Computed values

Compound  Space group  Case  Functional  Remark  Result  experiment
VSi15N32  R-3  -  HSE06  -  theoretical VBM–CBM gap 2.28 eV  -
Fe6 Sn6 Tm1  P6/mmm  (11-20) surface  r²SCAN  -  electron work function 4.02 eV  -
Cu3 P1 S2 Se2  Pmn21  Ru-on-P substitution (Ru_P)  r2SCAN, against HSE06's band edges  -  donor energy level below the bottom of the conduction band 1.08 eV; acceptor level above the VBM 0.99 eV; depth of the deepest CTL from the closest band edge 0.59 eV; defect PL peak position 0.94 eV; classical carrier capture barrier ΔE_b 5.29 eV  -
ScTeSe4  C2/m  -  r2SCAN+rVV10  -  formation enthalpy -0.72 eV/atom  -
9R-BaMnO3  R-3m  -  HSE06  -  maximum magnetic moment on an individual atom 2.58 μB; magnetization 0.00 T; E(lowest non-FM order) − E(FM) -72 meV per magnetic atom  BaMnO3 (hexagonal, P63/mmc): ordered moment = 3 μB (for Mn, 1.8 K)
NbCoSi  Pnma  (210) surface, no spin  r²SCAN  -  surface energy σ 2.68 J m⁻²  -
Dy2 Hf1 O5  Cmcm  -  HSE06  4f levels left out  theoretical VBM–CBM gap 5.67 eV  -
Gd3 O1 Sn1  Pnma  -  r²SCAN  -  ρ_calc 8.74 g cm⁻³; E_compound − E_competing phases 94 meV per atom; cohesion energy 5.23 eV/atom; N(E_F) 0.48 per eV per atom  -
Al1 Hf1 Ti1  P63/mmc  -  r²SCAN  -  ρ_calc 7.76 g cm⁻³; E_compound − E_competing phases 19 meV per atom; cohesion energy 5.24 eV/atom; N(E_F) 0.86 per eV per atom  -
Fe1 O5 Sb1 Sr1  P-1  -  r²SCAN  -  volume per atom 13.6 Å3/atom  -
Cu2 Pd3 Se4  P21/c  -  r2SCAN+rVV10  with most of the surface rearranged  elongation ratio of the Wulff shape 1.04; Wulff shape flatness 1.08; Wulff area ratio A_{hkl}/A_total for the dominant form 17 %; weighted surface energy γ̄ (Wulff shape) 0.88 J m⁻²; energy of formation for a particle 5 nanometres in size -0.170 eV/atom; sphericity Ψ of the equilibrium particle shape 0.95  -
Ba1 Mn4 O8  I4/m  -  r²SCAN  -  formation enthalpy -2.23 eV/atom  -
As2 K1 Tc3  C2/m  -  r²SCAN  -  formation enthalpy -0.34 eV/atom  -
C7 V8  P4332  dilute-limit Ag incorporation  r²SCAN  -  solution energy of Ag on the V site 4.27 eV; solution energy of Ag on the V site at saturation 4.27 eV; misfit volume of substitutional silver on the vanadium sublattice 4.7 Å^3  -
Bi2 Eu4 O1  I4/mmm  -  r²SCAN  -  volume per atom 29.6 Å3/atom  -
DyS  Fm-3m  -  r²SCAN  -  formation enthalpy -2.27 eV/atom  -
As1 Pt1  P-3m1  -  r²SCAN  -  volume per atom 19.4 Å3/atom  -
Ge3 Ti2 Zn1  Amm2  (115) surface  r²SCAN  -  surface energy σ 1.33 J m⁻²  -
Ag2 Hg1 Si1 Te4  I-42m  -  r2SCAN+rVV10  -  ρ_calc 6.40 g cm⁻³; E_compound − E_competing phases 15 meV per atom; cohesion energy 2.84 eV/atom  -
wolframite-type ScTaO4  P2/c  (11-1) surface  the study of adsorption in HSE06+D4 (starting from r2SCAN's structures)  -  ΔE_ads(OH) at the HSE06-D4 level 1.73 eV  -
Pd1 Pr1 Sn1  P-62m  -  r²SCAN  -  formation enthalpy -0.95 eV/atom  -
Ge7 Pt1 Te16  I-4  -  r2SCAN+rVV10  -  formation enthalpy 0.00 eV/atom  -
LaMg3  Fm-3m  no spin  r2SCAN+rVV10  -  formation enthalpy -0.15 eV/atom  LaMg3 (Fm-3m): formation enthalpy = -12.9 kcal/mol (298 K)
Nb1 Os1 Ta2  Fm-3m  (110) surface  RPBE  -  ΔE_ads of undissociated H2O at the RPBE level -0.51 eV  -
ordered Hf0.5Zr0.5O2  P21/c  In-on-Hf substitution (In_Hf)  r2SCAN, against HSE06's band edges  -  acceptor level above the VBM 0.57 eV; depth of the deepest CTL from the closest band edge 0.57 eV  -
Ba4 O11 Sn4  Amm2  -  r²SCAN  -  theoretical VBM–CBM gap 1.44 eV  -
Ba1 Pb3  P63/mmc  -  r²SCAN  -  formation enthalpy -0.49 eV/atom  Ba1 Pb3 (R-3m): formation enthalpy = -42 kcal/mol (298 K)
Cu7 Ni1 O28 Sr16  P1  -  r2SCAN+U  the magnetic order is undecided  net spin moment 0.02 Bohr magnetons per atom  -
Cu1 Dy1 In1  P-62m  (11-21) surface  the study of adsorption in BEEF-vdW (on RPBE's structures)  -  BEEF-vdW uncertainty in the adsorption energy of OH 0.26 eV; Bayesian error estimate σ for the adsorption energy of chlorine (BEEF-vdW) 0.17 eV; standard deviation of E_ads(Cl) − E_ads(OH) over the BEEF-vdW ensemble 0.13 eV  -
B5 O12 Yb3  Pmna  -  r²SCAN  -  theoretical VBM–CBM gap 0.71 eV  -
Ca8 Mo15 O32 Ta1  C2  -  r2SCAN+U  -  K_0 111 GPa  -
As1 S4 Sc5  Immm  -  r2SCAN+rVV10  -  ρ_calc 3.93 g cm⁻³; E_compound − E_competing phases 12 meV per atom; cohesion energy 5.68 eV/atom; N(E_F) 0.47 per eV per atom  -